r2SCAN with a full core hole run on amorphous InGaZnO4 (cooled at 270 K/ps), O atom (neighbours In at 2.05 Å (which has 5 O), In at 2.05 Å (5 O), In at 2.10 Å (6 O)), defect-free, quenched sample 1, 1 eV broadening, energy scale calibrated to ZnO's measured peak (remark: such values missed their lab check; a learned potential made the glass) finished: O K-edge XANES onset energy at σ = 0.25 Mb = 531.27 eV, E_centroid (O K-edge XAS, 528–548 eV) = 538.56 eV, oxygen K-edge absorption peak energy (1st of 4 peaks) = 532.6 eV, O K-edge NEXAFS peak energy (2nd peak out of 4) = 535.8 eV, position of the 3rd of 4 oxygen K-edge X-ray absorption peaks = 539.9 eV, O K-edge NEXAFS peak position (4th of 4) = 544.2 eV